First-principles data

Calculations on monoclinic Cu4MnTiO6 [Cm, No. 8] with r²SCAN+U yield a ΔH_f of -1.58 eV/atom.

With r2SCAN, we obtain for monoclinic Sr3Tm2Si5 [P2_1/m, No. 11] a ΔH_f of -0.63 eV/atom.

Calculations on ZnFe2GeN4 [P2221] with r2SCAN yield a ΔH_f of -0.23 eV/atom.

Calculations on tetragonal Mo4O5 [I4_1/amd, No. 141] with r2SCAN yield a ΔH_f of -1.71 eV/atom.

With r²SCAN+rVV10, we obtain for As2Se3 [C2/m] a ΔH_f of -0.12 eV/atom. Experiment gives As2Se3 (phase not stated) a formation enthalpy of -102.6 kJ/mol.

With r²SCAN+rVV10, we obtain for monoclinic Pt2SnVSe6 [P2_1/m, No. 11] a ΔH_f of -0.58 eV/atom.

With r2SCAN, we obtain for tetragonal SrMn3HfN5 [P4/nmm, No. 129] a ΔH_f of -0.72 eV/atom.

With r²SCAN+rVV10, we obtain for Sc2S5 [P-1] a ΔH_f of -1.53 eV/atom.

Calculations on cubic NiTi7N8 [Fm-3m, No. 225] with r2SCAN yield a ΔH_f of -1.66 eV/atom.

With PBEsol, we obtain for MnPd4Ag [P4/mmm] a ΔH_f of -0.12 eV/atom.

With r²SCAN+rVV10, we obtain for rhombohedral Nb3InBi [R-3m, No. 166] a ΔH_f of 0.08 eV/atom.

With r²SCAN+rVV10, we obtain for Cu3Ga2Sb3 [P21/c] a ΔH_f of -0.05 eV/atom.

With r2SCAN, we obtain for Zn3AlCrN4 [P1] a ΔH_f of -0.53 eV/atom.

With r2SCAN, we obtain for hexagonal HfN [P6_3/mmc, No. 194] (non-spin-polarized) a ΔH_f of -1.92 eV/atom. When HfN (cubic, Fm-3m) is measured, the formation enthalpy is -88.24 kcal/mol.

Calculations on monoclinic Co2Fe2VO6(PO4) [C2, No. 5] with r²SCAN+U yield a ΔH_f of -1.94 eV/atom.

With r2SCAN, we obtain for takedaite (Ca3(BO3)2) a ΔH_f of -3.15 eV/atom. Measurements on Ca3(BO3)2 (R-3c) find a formation enthalpy of -3424.6 kJ/mol (298 K).